| compound | space group | case | theory | remark | result |
|---|---|---|---|---|---|
| orthorhombic Li₅NBr₂ | #71 | strained +2.25% in shear between [010] and [100] | DFT-r2SCAN | without LO-TO splitting | highest-frequency Γ mode without LO–TO splitting 654 cm^-1 |
| hexagonal TiSe | #187 | at the lattice parameters of TiS | DFT-r2SCAN | - | average nearest-neighbor distance ⟨d_NN⟩ 2.477 Å; average distance from the Se site to its 6 nearest neighbors 2.477 Å |
| FrRbAg2Te2 | P-3m1 | at 4.5 GPa | PET-MAD-S 1.6+D3(BJ) (machine-learned potential) | - | volume per atom 31.0 Å³ per atom |
| monoclinic Ag₂GeS₃ | #9 | -1% (010) biaxial strain | DFT-r2SCAN | without LO-TO splitting | highest-frequency Γ mode without LO–TO splitting 418 cm^-1 |
| rhombohedral CeOHI | #166 | - | r2SCAN+D3(BJ) | - | density 6.365 g/cm3; average nearest-neighbor distance ⟨d_NN⟩ 2.466 Å; lattice constant a 3.882 Å; lattice parameter c 34.07 Å; average distance from the Ce site to its 7 nearest neighbors 2.311 Å |
| rhombohedral Al₆Si₅ | #167 | - | revPBE0 | - | volume per atom 19.3 Å³ per atom |
| orthorhombic NiPtIrZr | #47 | - | DFT-r2SCAN | - | net magnetic moment μ 0.16 μB/atom |
| InS | Pnnm | -4.5% biaxial strain in the (010) plane | DFT-r2SCAN | - | lowest q = 0 optical phonon frequency ν_opt (minus sign if imaginary) 43.43 cm^-1; mean electronic dielectric constant ε_∞ 8.725; n_avg (long-wavelength limit, mean over directions) 2.954 |
| NaCa2AlS4 | I-42m | - | DFT-r2SCAN | - | lowest q = 0 optical phonon frequency ν_opt (minus sign if imaginary) 91.38 cm^-1; mean electronic dielectric constant ε_∞ 3.720; n_avg (long-wavelength limit, mean over directions) 1.929; birefringence Δn (n_e − n_o) -0.023 |
| Sc8Se7S5 | C2 | - | DFT-PBEsol | - | calculated band-gap energy 0.49 eV |
| tetragonal CuScOS | #129 | under 5 GPa pressure | DFT (LDA) | - | calculated lowest direct band-gap energy E_dir 1.550 eV |
| tetragonal Al₃AuAs₂Se₂ | #115 | - | PBEsol+U | - | hole effective mass (harmonic mean over directions) 0.191 mₑ |